Calculated properties

Compound	Space group	System	Functional	Remark	Result
Rb2Bi2(SeO3)3F2	Cm	point defect Rb_Bi, 2a site at (0.71, 0, 0.18)	DFT-HSE06	further charges may be stable	E(1-/2-) - E_VBM 0.71 eV; E_CBM - E(1-/2-) 3.81 eV
gamma-Si3N4	-	point defect P_N	r²SCAN with HSE06 band edges	further charges may be stable	E(4+/2+) - E_VBM 1.22 eV; E_CBM - E(4+/2+) 3.53 eV; E(2+/1+) - E_VBM 1.23 eV; E_CBM - E(2+/1+) 3.52 eV; E(1+/0) - E_VBM 1.78 eV; E_CBM - E(1+/0) 2.97 eV
GaN	-	Va_N–Sn_Ga complex	DFT-r2SCAN	-	E(2+/1+) - E_VBM 1.83 eV; E(1+/0) - E_VBM 2.00 eV
VF4 (31-1) surface	P21/c	outermost layer F (out of V2F2), subsurface 2 F, F, V2F (out of V2F2) and F, from the bulk band edges	r²SCAN+U+rVV10	-	IP 8.98 eV